DFT results

low-density amorphous InGaZnO$_4$ (5.53 g/cm³), In atom (bonded to 4 O and 1 H; to 4 O without the defect; 1.93 Å from the defect) at an O vacancy holding one H (charge +1; as H on metal; the missing O was bonded to 2 In and 1 Zn; nearest metals In at 1.9 Å, In at 2.0 Å, In at 3.2 Å, Zn at 3.4 Å and In at 3.4 Å) by r2SCAN (remark: not checked against measurements; a learned potential made the glass; includes a lasting rearrangement of the glass; without the cell's charged background, about 0.2 eV higher per unit of positive charge; with the core hole its sign may differ) → initial-state contribution to the In 1s binding energy shift from the average over In atoms in the defect-free film 0.76 eV, initial-state In 1s core-level shift (CLS) from the same atom's binding energy in the pristine structure 0.05 eV